First-principles data

* La-doped m-ZrO2 (P21/c), 6.25 cat% La, with 1.56% compensating O vacancies, on a (111) polar-phase template at +2% epitaxial strain, in its own energetically favored orientation, one Zr30La2O63 quasirandom configuration: DFT-LDA (remark: not checked against measurements) shortest edge length of the pseudo-cubic unit cell 4.962 angstrom, middle pseudocubic lattice parameter 5.105 angstrom, maximum pseudocubic lattice parameter 5.318 angstrom
* non-polar orthorhombic (Pbcn) HfO2 with In on 6.25% of the cation sites and Nb on 6.25% of the cation sites, stress-free, one quasi-random Hf28In2Nb2O64 cell: DFT (PBEsol) (remark: not checked against measurements) shortest edge length of the pseudo-cubic unit cell 4.898 angstrom, middle pseudocubic lattice parameter 5.197 angstrom, maximum pseudocubic lattice parameter 5.724 angstrom
* antipolar orthorhombic Pbca HfO2 with a nickel cation fraction of 6.25% and a compensating oxygen-vacancy concentration of 3.12% of O sites, stress-free, Hf30Ni2O62 SQS supercell, one configuration: r2SCAN meta-GGA (remark: not checked against measurements) shortest edge length of the pseudo-cubic unit cell 4.998 angstrom, middle pseudocubic lattice parameter 5.078 angstrom, maximum pseudocubic lattice parameter 5.211 angstrom
* non-polar orthorhombic (Pbcn) ZrO2 with Mo on 12.5% of the cation sites and compensating vacancies on 6.25% of the cation sites, stress-free, one quasi-random Zr26Mo4O64 cell: r²SCAN+rVV10 (remark: not checked against measurements) shortest edge length of the pseudo-cubic unit cell 5.023 angstrom, middle pseudocubic lattice parameter 5.097 angstrom, maximum pseudocubic lattice parameter 5.416 angstrom
* tetragonal (P42/nmc) Hf0.5Zr0.5O2 with La on 6.25% of the cation sites and compensating vacancies on 1.56% of the O sites, clamped to the polar phase's (111) plane at +2% biaxial strain, in its own lowest orientation, one quasi-random Hf15Zr15La2O63 cell: r²SCAN+rVV10 (remark: not checked against measurements; the tetragonal cell is distorted, and is tetragonal only on average) shortest edge length of the pseudo-cubic unit cell 5.128 angstrom, middle pseudocubic lattice parameter 5.141 angstrom, maximum pseudocubic lattice parameter 5.263 angstrom
* P21/c-ZrO2, unstrained: r²SCAN+rVV10 shortest edge length of the pseudo-cubic unit cell 5.129 angstrom, middle pseudocubic lattice parameter 5.230 angstrom, maximum pseudocubic lattice parameter 5.293 angstrom
* Sc-doped tetragonal (P42/nmc) Hf0.75Zr0.25O2 with Sc on 6.25% of cation sites and compensating vacancies on 1.56% of O sites, stress-free, Hf23Zr7Sc2O63 SQS supercell, one configuration: r2SCAN meta-GGA (remark: not checked against measurements) shortest edge length of the pseudo-cubic unit cell 5.068 angstrom, middle pseudocubic lattice parameter 5.069 angstrom, maximum pseudocubic lattice parameter 5.181 angstrom
* antipolar orthorhombic Pbca ZrO2 with a gadolinium cation fraction of 6.25% and a compensating oxygen-vacancy concentration of 1.56% of O sites, on a (001) polar-phase template at +2% epitaxial strain, in its own energetically favored orientation, one Zr30Gd2O63 quasirandom configuration: DFT (PBEsol) (remark: not checked against measurements) shortest edge length of the pseudo-cubic unit cell 4.965 angstrom, middle pseudocubic lattice parameter 5.178 angstrom, maximum pseudocubic lattice parameter 5.368 angstrom
* monoclinic (P21/c) Hf0.5Zr0.5O2 with Si on 6.25% of the cation sites, clamped to the polar phase's (111) plane at +3% biaxial strain, in its own lowest orientation, one quasi-random Hf15Zr15Si2O64 cell: r²SCAN+rVV10 (remark: not checked against measurements) shortest edge length of the pseudo-cubic unit cell 4.983 angstrom, middle pseudocubic lattice parameter 5.185 angstrom, maximum pseudocubic lattice parameter 5.276 angstrom
* non-polar orthorhombic (Pbcn) HfO2 with Sn on 3.12% of the cation sites and uncompensated vacancies on 3.12% of the O sites, stress-free, Hf31SnO62 SQS supercell, one configuration: r²SCAN+rVV10 (remark: not checked against measurements) shortest edge length of the pseudo-cubic unit cell 4.908 angstrom, middle pseudocubic lattice parameter 5.194 angstrom, maximum pseudocubic lattice parameter 5.697 angstrom
* In-doped tetragonal (P42/nmc) HfO2 with In on 18.8% of cation sites and compensating vacancies on 4.69% of O sites, stress-free, Hf26In6O61 SQS supercell, one configuration: HSE06 hybrid DFT (remark: not checked against measurements; the tetragonal cell is distorted, and is tetragonal only on average) shortest edge length of the pseudo-cubic unit cell 5.094 angstrom, middle pseudocubic lattice parameter 5.111 angstrom, maximum pseudocubic lattice parameter 5.120 angstrom
* antipolar orthorhombic (Pbca) Hf0.5Zr0.5O2 with Sc on 18.8% of the cation sites and compensating vacancies on 4.69% of the O sites, stress-free, one quasi-random Hf13Zr13Sc6O61 cell: r2SCAN meta-GGA (remark: not checked against measurements) shortest edge length of the pseudo-cubic unit cell 5.059 angstrom, middle pseudocubic lattice parameter 5.098 angstrom, maximum pseudocubic lattice parameter 5.175 angstrom
* Yb-doped tetragonal (P42/nmc) ZrO2 with Yb on 12.5% of cation sites and compensating vacancies on 3.12% of O sites, stress-free, Zr28Yb4O62 SQS supercell, one configuration: r²SCAN+rVV10 (remark: not checked against measurements) shortest edge length of the pseudo-cubic unit cell 5.109 angstrom, middle pseudocubic lattice parameter 5.115 angstrom, maximum pseudocubic lattice parameter 5.154 angstrom
* antipolar Pbca-ZrO2 with 6.25% of the host cations replaced by germanium, on a (001) polar-phase template at 0% epitaxial strain, in its own energetically favored orientation, one Zr30Ge2O64 quasirandom configuration: r²SCAN+rVV10 (remark: not checked against measurements) shortest edge length of the pseudo-cubic unit cell 5.005 angstrom, middle pseudocubic lattice parameter 5.042 angstrom, maximum pseudocubic lattice parameter 5.296 angstrom
* t-phase HfO2 (space group P42/nmc) with 6.25 cation% Si, on a (001) polar-phase template at -1% epitaxial strain, in its own energetically favored orientation, one Hf30Si2O64 quasirandom configuration: DFT (PBEsol) (remark: not checked against measurements; the tetragonal cell is distorted, and is tetragonal only on average) shortest edge length of the pseudo-cubic unit cell 4.938 angstrom, middle pseudocubic lattice parameter 5.070 angstrom, maximum pseudocubic lattice parameter 5.212 angstrom
* monoclinic (P21/c) Hf0.5Zr0.5O2 with Ce on 6.25% of the cation sites, stress-free, one quasi-random Hf15Zr15Ce2O64 cell: r²SCAN+rVV10 shortest edge length of the pseudo-cubic unit cell 5.138 angstrom, middle pseudocubic lattice parameter 5.230 angstrom, maximum pseudocubic lattice parameter 5.299 angstrom
* monoclinic P21/c Hf0.5Zr0.5O2 with 3.12% Si substitution on the cation sublattice and 3.12% uncompensated vacancies on the O sublattice, stress-free, Zr16Hf15SiO62 SQS supercell, one configuration: DFT (PBEsol) (remark: not checked against measurements) shortest edge length of the pseudo-cubic unit cell 5.116 angstrom, middle pseudocubic lattice parameter 5.190 angstrom, maximum pseudocubic lattice parameter 5.273 angstrom
* non-polar orthorhombic (Pbcn) HfO2 with uncompensated vacancies on 1.56% of the O sites, clamped to the polar phase's (001) plane at -2% biaxial strain, in its own lowest orientation, Hf32O63 cell: r²SCAN+rVV10 (remark: not checked against measurements) shortest edge length of the pseudo-cubic unit cell 4.916 angstrom, middle pseudocubic lattice parameter 5.125 angstrom, maximum pseudocubic lattice parameter 5.709 angstrom
* Mg-doped m-ZrO2 (P21/c), 3.12 cat% Mg, with 1.56% compensating O vacancies, on a (001) polar-phase template at -2% epitaxial strain, in its own energetically favored orientation, one Zr31MgO63 quasirandom configuration: DFT-LDA (remark: not checked against measurements) shortest edge length of the pseudo-cubic unit cell 4.914 angstrom, middle pseudocubic lattice parameter 5.099 angstrom, maximum pseudocubic lattice parameter 5.332 angstrom
* tetragonal (P42/nmc) ZrO2 with Ba on 3.12% of the cation sites and compensating vacancies on 1.56% of the O sites, clamped to the polar phase's (111) plane at +3% biaxial strain, in its own lowest orientation, one quasi-random Zr31BaO63 cell: r2SCAN meta-GGA (remark: not checked against measurements; the tetragonal cell is distorted, and is tetragonal only on average) shortest edge length of the pseudo-cubic unit cell 5.184 angstrom, middle pseudocubic lattice parameter 5.193 angstrom, maximum pseudocubic lattice parameter 5.274 angstrom
* W-doped m-Hf0.5Zr0.5O2 (space group P21/c), 12.5% W and 6.25% charge-compensating vacancies on the cation sites, stress-free, Zr14Hf12W4O64 SQS supercell, one configuration: DFT-LDA (remark: not checked against measurements) shortest edge length of the pseudo-cubic unit cell 5.051 angstrom, middle pseudocubic lattice parameter 5.136 angstrom, maximum pseudocubic lattice parameter 5.209 angstrom
* antipolar orthorhombic (Pbca) ZrO2 with Y on 6.25% of the cation sites and compensating vacancies on 1.56% of the O sites, clamped to the polar phase's (001) plane at -3% biaxial strain, in its own lowest orientation, one quasi-random Zr30Y2O63 cell: r²SCAN+rVV10 (remark: not checked against measurements) shortest edge length of the pseudo-cubic unit cell 4.924 angstrom, middle pseudocubic lattice parameter 5.122 angstrom, maximum pseudocubic lattice parameter 5.322 angstrom
* P42/nmc tetragonal HfO2:(La,F), La on 6.25% of cation sites, F on 3.12% of anion sites, stress-free, Hf30La2O62F2 SQS supercell, one configuration: DFT (PBEsol) (remark: not checked against measurements; the tetragonal cell has distorted in this method) shortest edge length of the pseudo-cubic unit cell 5.097 angstrom, middle pseudocubic lattice parameter 5.107 angstrom, maximum pseudocubic lattice parameter 5.244 angstrom
* antipolar Pbca-HfO2 with 6.25% of the host cations replaced by titanium, on a (111) polar-phase template at +3% epitaxial strain, in its own energetically favored orientation, one Hf30Ti2O64 quasirandom configuration: r2SCAN meta-GGA (remark: not checked against measurements) shortest edge length of the pseudo-cubic unit cell 5.063 angstrom, middle pseudocubic lattice parameter 5.108 angstrom, maximum pseudocubic lattice parameter 5.288 angstrom